Q: What does DFT-PBEsol give for the trigonal TiVMo2N4(11-20) surface (P3m1, No. 156) (4.2 Å thick film)?
A: The density of states N(E) averaged over approximately EF ± 0.2 eV is 0.539 states/eV per atom.

Q: What does hybrid DFT (HSE06) give for the tetragonal Hf2PdCu(110) surface (P4/mmm, No. 123) (6.9 Å thick film)?
A: The density of states N(E) averaged over approximately EF ± 0.2 eV is 0.893 states/eV per atom.

Task: estimate the DFT-PBEsol result for the tetragonal Pt2Ni5(001) surface (I4/mmm, No. 139) (12.0 Å thick film).
Answer: density of states N(E) averaged over approximately EF ± 0.2 eV 1.620 states/eV per atom, spin polarization near EF -59.54 % and maximum local spin moment 0.706 μ_B

Q: What does rVV10+SOC give for the tetragonal BaGa(100) surface (I4/mmm, No. 139) (7.3 Å thick film)?
A: The density of states N(E) averaged over approximately EF ± 0.2 eV is 1.033 states/eV per atom.